Simulation summary

compound	case	theory	remark	result
Si2N2O/Si(001)	N vacancy (charge +1; 3.2 Å into the amorphous Si2N2O from the interface; nearest its centre are Si at 1.5 Å, Si at 1.8 Å and O at 2.4 Å) in a stack	PBEsol on HSE06 geometries	atoms' shifts narrowly missed their lab check; one small model of the interface	defect-induced Si 2p core-level binding-energy shift without final-state effects, for an individual atom 1.5 Å from the defect centre 0.32 eV; defect-induced Si 2p core-level binding-energy shift without final-state effects, for an individual atom 1.8 Å from the defect centre 0.03 eV; average initial-state O 1s BE shift due to the defect for 2 atoms 2.4 Å from its center 0.38 eV; defect-induced N 1s core-level binding-energy shift without final-state effects, for an individual atom 2.4 Å from the defect centre 0.93 eV; defect-induced N 1s core-level binding-energy shift without final-state effects, for an individual atom 2.7 Å from the defect centre 0.26 eV; defect-induced Si 2p core-level binding-energy shift without final-state effects, for an individual atom 2.8 Å from the defect centre 0.63 eV
HfO2/SiO2 on silicon(001) (model 2)	Si dangling bond (backed by two Si and one O) with added F (charge 0; at the Si/SiO2 interface at the channel's lower face; nearest its centre are Si at 0.8 Å, F at 0.8 Å and O at 2.0 Å) in a stack	PBEsol on HSE06 geometries	atoms' shifts narrowly missed their lab check; one small model of the interface	defect-induced Si 2p core-level binding-energy shift without final-state effects, for an individual atom 3.8 Å from the defect centre 0.03 eV; defect-induced Si 2p core-level binding-energy shift without final-state effects, for an individual atom 3.9 Å from the defect centre 0.02 eV; average initial-state Si 2p BE shift due to the defect for 2 atoms 4.1 Å from its center 0.01 eV; defect-induced O 1s core-level binding-energy shift without final-state effects, for an individual atom 4.1 Å from the defect centre 0.01 eV; defect-induced O 1s core-level binding-energy shift without final-state effects, for an individual atom 4.2 Å from the defect centre -0.04 eV; average initial-state Si 2p BE shift due to the defect for 2 atoms 4.3 Å from its center 0.02 eV
amorphous Al2O3 on amorphous SiO2	interstitial H (charge -1; 3.8 Å into the amorphous SiO2 from the interface; nearest its centre are H at 0.0 Å, Si at 1.5 Å and O at 2.5 Å) in a stack	PBEsol on HSE06 geometries	atoms' shifts narrowly missed their lab check; one small model of the interface; atoms move off their sites	defect-induced Si 2p core-level binding-energy shift without final-state effects, for an individual atom 3.2 Å from the defect centre -0.76 eV; defect-induced O 1s core-level binding-energy shift without final-state effects, for an individual atom 3.4 Å from the defect centre -0.61 eV; defect-induced Si 2p core-level binding-energy shift without final-state effects, for an individual atom 3.4 Å from the defect centre -0.22 eV; defect-induced O 1s core-level binding-energy shift without final-state effects, for an individual atom 3.6 Å from the defect centre -0.15 eV; defect-induced Si 2p core-level binding-energy shift without final-state effects, for an individual atom 3.6 Å from the defect centre -0.16 eV; defect-induced O 1s core-level binding-energy shift without final-state effects, for an individual atom 3.8 Å from the defect centre -0.22 eV
SiO2/GaN (polar faces)	O vacancy (charge 0; 2.7 Å into the amorphous SiO2 from the interface at the N face (000-1) of GaN; nearest its centre are Si at 0.9 Å, Si at 1.7 Å and O at 1.8 Å) in a stack	PBEsol on HSE06 geometries	atoms' shifts narrowly missed their lab check; one small model of the interface	defect-induced Si 2p core-level binding-energy shift without final-state effects, for an individual atom 0.9 Å from the defect centre 0.31 eV; defect-induced Si 2p core-level binding-energy shift without final-state effects, for an individual atom 1.7 Å from the defect centre -0.04 eV; defect-induced O 1s core-level binding-energy shift without final-state effects, for an individual atom 1.8 Å from the defect centre 0.33 eV; defect-induced O 1s core-level binding-energy shift without final-state effects, for an individual atom 2.3 Å from the defect centre 1.60 eV; defect-induced chemical shift of the oxygen 1s binding energy (initial state, one atom, lower-valued of 2 environments at 2.4 Å from the defect centre) 0.25 eV; defect-induced O 1s XPS binding energy shift in the initial-state approximation for the one atom of the higher-valued of 2 types located 2.4 Å from the center of the defect 0.59 eV
SiO2 on 4H-SiC(11-20)	Si vacancy (charge -3; spin moment 1 μB; 5.3 Å into the 4H-SiC from the interface; nearest its centre are C at 2.0 Å, C at 2.0 Å and C at 2.1 Å) in a stack	PBEsol on HSE06 geometries	atoms' shifts narrowly missed their lab check; one small model of the interface	initial-state ΔBE(Si 2p) due to the defect (single atom, 2nd highest ΔBE of 3 site types 3.1 Å from defect center) -1.49 eV; initial-state Si 2p binding-energy shift caused by the defect (mean over 3 atoms 3.1 Å from the defect's centre, the highest in value of 3 sorts there) -1.19 eV; defect-induced C 1s core-level binding-energy shift without final-state effects, for an individual atom 3.5 Å from the defect centre -1.21 eV
heteroepitaxial Si0.5Ge0.5 on Si(001) constrained to the substrate's in-plane lattice constant	Ge vacancy (charge -2; 0.7 Å into the Si0.5Ge0.5 from the interface; nearest its centre are Si at 1.0 Å, Si at 2.1 Å and Si at 2.1 Å) in a stack	PBEsol on HSE06 geometries	atoms' shifts narrowly missed their lab check; one small model of the interface	defect-induced Si 2p core-level binding-energy shift without final-state effects, for an individual atom 1.0 Å from the defect centre 0.39 eV; average initial-state Si 2p BE shift due to the defect for 2 atoms 2.1 Å from its center -0.48 eV; defect-induced Ge 2p core-level binding-energy shift without final-state effects, for an individual atom 2.1 Å from the defect centre -0.59 eV; defect-induced Ge 2p core-level binding-energy shift without final-state effects, for an individual atom 3.4 Å from the defect centre -0.56 eV; defect-induced Ge 2p core-level binding-energy shift without final-state effects, for an individual atom 3.5 Å from the defect centre -0.66 eV; defect-induced Si 2p core-level binding-energy shift without final-state effects, for an individual atom 3.5 Å from the defect centre -0.48 eV
SiO2/strained-Si0.75Ge0.25(001) (in-plane lattice constant of Si)	Ge vacancy (charge 0; 2.1 Å into the Si0.75Ge0.25 from the interface; nearest its centre are Si at 0.8 Å, Si at 2.1 Å and O at 2.2 Å) in a stack	PBEsol on HSE06 geometries	atoms' shifts narrowly missed their lab check; one small model of the interface; the alloy is an ordered stand-in	defect-induced Si 2p core-level binding-energy shift without final-state effects, for an individual atom 0.8 Å from the defect centre 0.41 eV; defect-induced Si 2p core-level binding-energy shift without final-state effects, for an individual atom 2.1 Å from the defect centre -0.33 eV; defect-induced O 1s core-level binding-energy shift without final-state effects, for an individual atom 2.2 Å from the defect centre -0.22 eV; defect-induced Ge 2p core-level binding-energy shift without final-state effects, for an individual atom 2.3 Å from the defect centre -0.20 eV; defect-induced Si 2p core-level binding-energy shift without final-state effects, for an individual atom 2.4 Å from the defect centre -0.32 eV; defect-induced O 1s core-level binding-energy shift without final-state effects, for an individual atom 2.4 Å from the defect centre -0.51 eV
SiO2 on Si3N4	Si dangling bond (backed by three N) with Sb in place of the Si (charge 0; 6.6 Å into the amorphous Si3N4 from the interface; nearest its centre are Sb at 0.0 Å, N at 2.1 Å and N at 2.1 Å) in a stack	PBEsol on HSE06 geometries	atoms' shifts narrowly missed their lab check; one small model of the interface	defect-induced Si 2p XPS binding energy shift in the initial-state approximation for the one atom of the higher-valued of 2 types located 3.5 Å from the center of the defect 0.11 eV; defect-induced chemical shift of the nitrogen 1s binding energy (initial state, one atom, lower-valued of 2 environments at 3.6 Å from the defect centre) -0.05 eV; defect-induced N 1s XPS binding energy shift in the initial-state approximation for the one atom of the higher-valued of 2 types located 3.6 Å from the center of the defect 0.14 eV